Simulation summary

| Crystal | Space group | Theory | Energy of mixing from InSb and AlSb in the F-43m structure [meV/atom] |
|---|---|---|---|
| tetragonal aluminum indium antimonide AlInSb<sub>2</sub> | P-4m2, no. 115 | LDA | 7.141 |